| formula | symmetry | theory | remark | result |
|---|---|---|---|---|
| Sc-Pd-Al compound Sc6Pd7Al16 | Fm-3m | r²SCAN+rVV10 | the magnetic order is undecided | highest magnetic moment on any atom 0.28 μ_B; Js 0.08 T; absolute value of the spin polarization at EF 12 %; ferromagnetic stabilization energy relative to the lowest competing magnetic order 0.0 meV per magnetic atom |
| VBe15Si16As32 | I-4 | r²SCANh | the magnetic order is undecided | highest magnetic moment on any atom 2.21 μ_B; Js 0.03 T |
| V5P3N | P63/mcm | r²SCAN | - | highest magnetic moment on any atom 0.50 μ_B; Js 0.00 T; absolute value of the spin polarization at EF 0.00 %; ferromagnetic stabilization energy relative to the lowest competing magnetic order -4 meV per magnetic atom |
| niobium sulfide Nb25S48 | Cm | r²SCAN | the magnetic order is undecided | highest magnetic moment on any atom 0.43 μ_B; Js 0.00 T; absolute value of the spin polarization at EF 0.00 %; ferromagnetic stabilization energy relative to the lowest competing magnetic order -4 meV per magnetic atom |
| magnesium vanadium oxide Mg4VO5 | R-3m | r²SCAN | - | highest magnetic moment on any atom 2.09 μ_B; Js 0.00 T; ferromagnetic stabilization energy relative to the lowest competing magnetic order -368 meV per magnetic atom |
| Fe-Co-Ga compound Fe3CoGa | Cm | r²SCAN | - | highest magnetic moment on any atom 2.92 μ_B; Js 1.86 T; absolute value of the spin polarization at EF 26 %; ferromagnetic stabilization energy relative to the lowest competing magnetic order 57 meV per magnetic atom |
| Hf-Ir compound Hf3Ir | I-42m | r²SCAN | the magnetic order is undecided | highest magnetic moment on any atom 0.09 μ_B; Js 0.03 T; absolute value of the spin polarization at EF 6 %; ferromagnetic stabilization energy relative to the lowest competing magnetic order 3 meV per magnetic atom |
| Co-Ru-Hg compound Co16Ru47Hg | Cm | r²SCAN | - | highest magnetic moment on any atom 1.44 μ_B; Js 0.00 T; absolute value of the spin polarization at EF 1 % |
| gadolinium zinc silicide GdZnSi | P-6m2 | r²SCAN+rVV10 | - | highest magnetic moment on any atom 7.17 μ_B; Js 1.45 T; absolute value of the spin polarization at EF 17 %; ferromagnetic stabilization energy relative to the lowest competing magnetic order 5 meV per magnetic atom |
| scandium vanadium oxide Sc3VO6 | R-3 | r²SCAN+U | the magnetic order is undecided | highest magnetic moment on any atom 1.55 μ_B; Js 0.20 T; ferromagnetic stabilization energy relative to the lowest competing magnetic order 0.0 meV per magnetic atom |
| Ni-Ir compound Ni31Ir | I4/mmm | r²SCAN | - | highest magnetic moment on any atom 0.86 μ_B; Js 0.80 T; absolute value of the spin polarization at EF 73 %; ferromagnetic stabilization energy relative to the lowest competing magnetic order 40 meV per magnetic atom |
| chromium titanium oxide CrTi2O5 | P-1 | r²SCAN+U | - | highest magnetic moment on any atom 2.44 μ_B; Js 0.00 T; ferromagnetic stabilization energy relative to the lowest competing magnetic order -12 meV per magnetic atom |